DFT results

Compound, Case, Functional, Remark, "Work of cleaving inside the Ir, leaving its interfacial layer attached [J/m²]"
coherent interface of Ir(111) with Ru(0001), "near-coincidence match 1:1, rotated through 0°, Ru layer strained in plane by 0.5% and 0.5%", r2SCAN meta-GGA, not checked against measurements; an idealized interface, 4.76
the coincidence interface of Ir(111) with Ti-terminated TiN(111), "matched at 16:13 surface cells, rotated by 13.9°, TiN strained by 0.8% and 0.8%", r2SCAN meta-GGA, not checked against measurements; an idealized interface; its electronic or magnetic state is unsure, 3.65